{"compound": "AlGe4Mo4Si3", "space_group": "Imm2, orthorhombic", "method": "HSE06 hybrid DFT", "remark": "doubtful: it includes the strain energy of another functional's geometry", "formation energy per atom [eV/atom]": -0.3}
{"compound": "ClFH8N2", "space_group": "F-43m, cubic", "method": "DFT (PBEsol)", "formation energy per atom [eV/atom]": -0.8}
{"compound": "Au4Ga4NiPd3Pt4", "space_group": "I4mm, tetragonal", "method": "DFT (PBEsol)", "formation energy per atom [eV/atom]": -0.4}
{"compound": "YGaN2 (yttrium gallium nitride)", "space_group": "P3_121, trigonal", "method": "SOGGA", "formation energy per atom [eV/atom]": -1.1}
{"compound": "LaCoN3 (lanthanum cobalt nitride)", "space_group": "P-1, triclinic", "method": "r2SCAN meta-GGA", "formation energy per atom [eV/atom]": -0.6}
{"compound": "Ba4Cl4Si", "space_group": "C2/m, monoclinic", "method": "r2SCAN meta-GGA", "formation energy per atom [eV/atom]": -2.1}
{"compound": "CuSn4 intermetallic", "space_group": "P4/nbm, tetragonal", "method": "HSE06 hybrid DFT", "remark": "doubtful: it includes the strain energy of another functional's geometry", "formation energy per atom [eV/atom]": 0.1}
{"compound": "Rh3NiZn4 intermetallic", "space_group": "P4/mmm, tetragonal", "method": "HSE06 hybrid DFT", "formation energy per atom [eV/atom]": -0.5}